First-principles data

We ran MACE-MPA-0 (machine-learned potential) on germanium on the silicon site (GeSi) (13-fold site) in Zr5Si4 (P63/mcm, hexagonal) (substitution level 1/16) and found that its ΔE_sub is -0.07 eV.

When ZrNi5Pt3 (Imm2, orthorhombic) is calculated with r2SCAN meta-GGA, the mass per unit volume is 13.40 g/cm^3, the ⟨d_NN⟩ is 2.594 Å, the cell parameter a is 3.719 Å, the lattice parameter b is 8.096 Å, the length of lattice vector c is 7.984 Å and the average distance d_avg from Pt to the 12 nearest atoms is 2.667 Å.

We ran OFR2 on a neutral lanthanum vacancy defect (VLa) (site 3 of 3) in La3Ti4O12 (Amm2, orthorhombic) (pure-element reservoirs, 38-atom supercell) (remark: doubtful: it includes the strain energy of another functional's geometry) and found that its formation energy is 6.51 eV.

We ran r2SCAN meta-GGA on gallium on the aluminum site (GaAl) in In3AlPAs3 (Pmm2, orthorhombic) (substitution level 1/4) and found that its cell parameter a is 4.190 Å, its lattice parameter b is 4.207 Å, its length of lattice vector c is 11.91 Å, its mean distance between the dopant and its 4 nearest neighbours is 2.465 Å and its relative change in mean atomic volume is 0.038 %.

We ran r2SCAN meta-GGA on Mn substituting for Ru in RuIr3 (P63/mmc) (1 in 6) and found that its density of states within about 0.4 eV of the Fermi energy is 1.014 states/eV per atom, its electron spin polarization in an energy window around E_F is 2.08 %, its total magnetization of the cell is 2.723 μ_B and its maximum spin magnetic moment on a single atom is 3.680 μ_B.

When Y2Al (0 0 1) (Pnma, orthorhombic) (9.4-Å-thick slab) is calculated with r2SCAN meta-GGA, the electron work function is 3.46 eV.

We ran GGA-PBEsol on Mg19Sn2In3 (P1) (middle pair) and found that its density of states within about 0.4 eV of the Fermi energy is 0.437 states/eV per atom.

When Mg2VO4 (Fd-3m, cubic) is calculated with BEEF-vdW, the magnetization M is 0.14 Bohr magnetons per atom.